Calculated properties

When Al2GaAs2Sb (space group I-4m2, #119) is calculated with LDA (remark: doubtful), the conduction-band effective mass is 0.08 m_0.
When AgNaF2 (space group P21/m, #11) is calculated with SOGGA, the conduction-band effective mass is 0.58 m_0.
When ordered AgZnInTe0.5Se2.5 (space group P1, #1) is calculated with r²SCAN, the conduction-band effective mass is 0.08 m_0.
We ran GGA-PBEsol on ordered Mg0.5Zn0.5Se0.75Te0.25 (space group C2, #5) and found that its conduction-band effective mass is 0.14 m_0.
We ran LDA on Na2TeO4 (space group I-42m, #121) and found that its conduction-band effective mass is 0.60 m_0.
When RbAg3Te2 (space group P-3m1) is calculated with PBEsol+D3(BJ)+SOC, the conduction-band effective mass is 0.58 m_0.
When Ba2SeH2 (space group I4/mmm, #139) is calculated with GGA-PBEsol, the conduction-band effective mass is 0.45 m_0.
When AlGa3In2P6 (space group P-4m2, #115) is calculated with r²SCAN (remark: doubtful), the conduction-band effective mass is 0.21 m_0.
When Mg4HgO5 (space group I4/m) is calculated with AM05, the conduction-band effective mass is 0.29 m_0.
We ran r2SCAN+D4 on Ca2CdSbBi (space group Cmc21, #36) and found that its conduction-band effective mass is 0.30 m_0.
When SnCs2Cl4I2 (space group I4/mmm, #139) is calculated with GGA-PBEsol, the conduction-band effective mass is 0.38 m_0.
We ran LDA on Al2AgS3I (space group Cm, #8) and found that its conduction-band effective mass is 0.23 m_0.